Simulation summary

Calculations on the Si₂Cl₆* → 2SiCl₃* step on Si-terminated NbSi₂(10-12) + 13.7 Si/nm² (simulation cell of 1.53 nm² in the surface plane) with rev-vdW-DF2 (remark: this method missed its lab check on clean surfaces' barriers; the layer has a lower arrangement that the search missed; DFT didn't follow the whole path) yield an activation barrier from the adsorbed reactant of 0.64 eV and an energy of the transition state relative to the gas-phase reactant of 0.03 eV.